## Co<sub>2</sub>FeF<sub>8</sub> in Fmm2, orthorhombic
r²SCAN+U shifted to the HSE06 gap results
refractive index along the a axis at 589 nm: 1.73
RI at 589 nm (along b): 1.84
refractive index n in the crystallographic c direction at λ = 589 nm: 1.86